Task: estimate the r²SCAN result for intermetallic Hf$_{6}$FeRu$_{5}$ (Immm).
Answer: states at the Fermi level 0.21 per eV per atom